r²SCAN+rVV10 predicts that ScTe3 in Cmcm has a single-crystal elastic constant C11 of 102 GPa, a single-crystal elastic constant C12 of 11.9 GPa, a single-crystal elastic constant C13 of 79.9 GPa, a single-crystal elastic constant C22 of 61.1 GPa, a single-crystal elastic constant C23 of 10.5 GPa and a single-crystal elastic constant C33 of 107 GPa. r2SCAN predicts that Sr$_{2}$Pd$_{6}$GeSb in C2/m, monoclinic has an Im ε$_{inter}$ at ħω = 0.5 eV of 57, an Im ε$_{inter}$ at ħω = 0.75 eV of 31, an Im ε$_{inter}$ at ħω = 1 eV of 20, an Im ε$_{inter}$ at ħω = 1.25 eV of 18, an Im ε$_{inter}$ at ħω = 1.5 eV of 19 and an Im ε$_{inter}$ at ħω = 2 eV of 15. r2SCAN gives Ca$_{3}$In$_{2}$P$_{4}$ in Pnnm, orthorhombic a V$_{zz}$ at the In nucleus of -2.12 ×10²¹ V/m², an EFG asymmetry parameter η at the In site of 0.91, an In quadrupolar coupling constant C$_{Q}$ (absolute value) of 39.5 MHz and a highest nuclear quadrupole resonance frequency of indium of 6.13 MHz. r²SCAN+rVV10 predicts that InGa$_{2}$As$_{3}$ in Cc, monoclinic has a single-crystal elastic constant C11 of 130 GPa, a single-crystal elastic constant C12 of 43.5 GPa, a single-crystal elastic constant C13 of 34.3 GPa, a single-crystal elastic constant C22 of 131 GPa, a single-crystal elastic constant C23 of 34.6 GPa and a single-crystal elastic constant C33 of 137 GPa. r2SCAN predicts that YZrFe$_{2}$Ge$_{2}$C in Cm, monoclinic has an Y 4d PDOS per atom integrated over occupied states of 2.2, a Zr 4d PDOS per atom integrated over occupied states of 3.0, a barycentre of the filled part of the Zr 4d band referenced to the Fermi energy of -2.71 eV, a Fe 3d PDOS per atom integrated over occupied states of 6.7, a barycentre of the filled part of the Fe 3d band referenced to the Fermi energy of -3.01 eV and a Ge 4s PDOS per atom integrated over occupied states of 1.4. r²SCAN+rVV10 predicts that La$_{2}$MgS$_{4}$ in Pnma, orthorhombic has a single-crystal elastic constant C44 of 17.8 GPa, a single-crystal elastic constant C55 of 20.2 GPa and a single-crystal elastic constant C66 of 20.9 GPa. r2SCAN predicts that La8Al2Ge in C2/m has a La 5d PDOS per atom integrated over occupied states of 2.3, a barycentre of the filled part of the La 5d band referenced to the Fermi energy of -1.28 eV, a La 4f PDOS per atom integrated over occupied states of 0.1, a barycentre of the filled part of the La 4f band referenced to the Fermi energy of -0.90 eV, an Al 3p PDOS per atom integrated over occupied states of 2.1 and a barycentre of the filled part of the Al 3p band referenced to the Fermi energy of -1.32 eV. r2SCAN predicts that Mg6HfS8 in Fm-3m has a Hf 5d PDOS per atom integrated over occupied states of 2.6, a S 3p PDOS per atom integrated over occupied states of 5.3 and an occupied S 3p band center relative to the valence band maximum of -2.15 eV. r2SCAN predicts that Sr$_{4}$PdPt$_{3}$ in Pmm2, orthorhombic has a density of states at the Fermi level with spin-orbit coupling of 0.16 per eV per atom. r²SCAN+rVV10 predicts that ScCl5 in P2/m has a Sc 3d PDOS per atom integrated over occupied states of 1.5, a Cl 3p PDOS per atom integrated over occupied states of 5.2 and an occupied Cl 3p band center relative to the valence band maximum of -2.35 eV. r²SCAN+U predicts that CaTi$_{3}$O(PO$_{4}$)$_{3}$ in P2$_{1}$/m, monoclinic has a mean atomic volume of 12 Å3/atom. r²SCAN+rVV10 gives Cs2CuMnS4 in Fddd a Cu quadrupolar coupling constant C$_{Q}$ (absolute value) of 2.58 MHz, a highest nuclear quadrupole resonance frequency of copper of 1.30 MHz, a V$_{zz}$ at the Mn nucleus of 0.34 ×10²¹ V/m², an EFG asymmetry parameter η at the Mn site of 0.80, a Mn quadrupolar coupling constant C$_{Q}$ (absolute value) of 2.74 MHz and a highest nuclear quadrupole resonance frequency of manganese of 0.749 MHz.